Computed values

With PBEsol, we obtain for Be3Zn3Se4Te2 (P3m1) a V/N of 21.4 Å^3/atom.